Simulation summary

[r2SCAN meta-GGA] Ti (space group P63/mmc), Nb on Ti's site at the top of the slip by 1/3[-12-10] on (10-10) (remark: this method probably overstates the magnetism): magnetic moment of Nb (on the site nearest the fault plane) = 0.27 μB, magnetic moment of Nb (far from the fault) = 0.00 μB
[r2SCAN meta-GGA] cubic Ag (space group Fm-3m), substitutional Nb on the Ag site at the (111) intrinsic stacking fault: magnetic moment of Nb (on the site nearest the fault plane) = 1.59 μB, magnetic moment of Nb (far from the fault) = 1.46 μB
[r2SCAN meta-GGA] tetragonal CuAl2 (space group I4/mcm), Nb-for-Cu substitution: magnetic moment of Nb = 0 μB, relaxation volume = 14.4 Å³, shortest Nb-Cu distance = 2.57 Å, shortest Nb-Al distance = 2.61 Å